First-principles data

Crystal; Symmetry; Theory; Formation enthalpy [eV atom⁻¹]; lab value
Li2BAsO4; No. 9; DFT (r2SCAN); -2.11; -
rhombohedral Bi2Se3; No. 166; r²SCAN+rVV10; -0.44; formation enthalpy = -33.9 kcal/mol (298 K, free-energy function of solid estimated, Knudsen effusion)
Cr2NiSe2S2; No. 12; DFT (r2SCAN); -0.79; -
ZnSrH; No. 63; r²SCAN+rVV10; -0.36; -